DFT results

Within r²SCAN+SOC, a neutral Au-site vacancy (V_{Au}) (next to 1 Au, 1 In and 6 Sn) in AuCuInSn3 (P3m1, No. 156) (36-atom cell) is found to have a density of states within about 0.4 eV of the Fermi level of 0.395 states/eV per atom. Ta8Nb3 (C2/m) was studied in PBEsol, where its density of states within about 0.4 eV of the Fermi level equals 1.338 states/eV per atom, its shear modulus (Hill average) equals 62.50 GPa, its Young's modulus (Hill average) equals 169.9 GPa, its Poisson's ratio (Hill average) equals 0.359, its longitudinal speed of sound in a polycrystal equals 4.388 km/s and its transverse speed of sound in a polycrystal equals 2.056 km/s. Zr2AuAl2 (C2/m) was studied in r2SCAN, where its density of states within about 0.4 eV of the Fermi level equals 0.568 states/eV per atom. Nb substituting for W in Zr2WMo3 (R-3m) (1 in 4) was studied in r²SCAN+SOC, where its density of states within about 0.4 eV of the Fermi level equals 0.592 states/eV per atom. Within r²SCAN+SOC, Hf2Ti5N7 (R-3m, No. 166) is found to have a density of states within about 0.4 eV of the Fermi level of 0.388 states/eV per atom. Within HSE06, a Sc dopant on a Ti site (Sc_{Ti}) (12-fold site) in TiW (R3, No. 146) (1 in 16) is found to have a density of states within about 0.4 eV of the Fermi level of 0.607 states/eV per atom. Within r2SCAN, a La dopant on a Ba site (La_{Ba}) in ordered Ba0.5Sr0.5Zn (R3m, No. 160) (1 in 7) is found to have a density of states within about 0.4 eV of the Fermi level of 0.947 states/eV per atom. Within PBEsol, a Ti dopant on a Cr site (Ti_{Cr}) in CrRh3 (Pm-3m, No. 221) (1 in 8) is found to have a density of states within about 0.4 eV of the Fermi level of 0.978 states/eV per atom, a spin polarisation near the Fermi level of 30.60 %, a net spin moment of the cell of 7.785 μB and a largest spin moment on one atom of 1.782 μB.